Relaxed structures from a DFT study of a free-standing (001) film of 6 cation layers cut from tetragonal (P42/nmc) HfO2; indexed on a 3.6 × 3.6 × 5.2 Å cell, with 2 × (O added as a peroxide) on each face per 25 Å² cell

They can include metastable forms, forms that only their symmetry keeps from distorting, and reference structures, such as a clean host or a free molecule. Many lattices were held, and may come from another functional. Learned potentials proposed many of the starting structures, and made any amorphous part.

A film (12 Hf and 28 O atoms), relaxed in r2SCAN+rVV10:
40
Lattice="5.0421 0 0 0 5.0421 0 0 0 30.8" pbc="T T F"
O 0.499 1.98 6.992
O 3.031 3.447 7.838
O 4.095 4.511 7.832
O 1.235 1.278 8.043
Hf 4.835 2.712 8.731
Hf 2.471 0.04 9.082
O 3.826 1.395 9.885
O 1.102 3.74 9.88
O 3.629 3.917 10.483
O 1.415 1.109 10.609
Hf 2.592 2.456 11.535
Hf 0.049 4.963 11.502
O 3.885 1.233 12.527
O 1.32 3.749 12.532
O 1.366 1.251 13.121
O 3.853 3.736 13.06
Hf 0.069 2.476 14.112
Hf 2.59 4.991 14.102
O 3.839 1.216 15.118
O 1.339 3.737 15.139
O 1.315 1.218 15.684
O 3.859 3.735 15.661
Hf 2.587 2.478 16.688
Hf 0.066 4.995 16.701
O 3.858 1.229 17.684
O 1.325 3.732 17.739
O 1.339 1.225 18.274
O 3.833 3.735 18.266
Hf 0.069 2.463 19.275
Hf 2.574 4.97 19.289
O 3.933 1.111 20.194
O 1.114 3.922 20.316
O 1.304 1.402 20.916
O 3.631 3.74 20.916
Hf 4.996 0.043 21.718
Hf 2.321 2.715 22.067
O 3.76 1.281 22.758
O 0.518 3.452 22.961
O 1.581 4.516 22.964
O 3.03 1.991 23.808
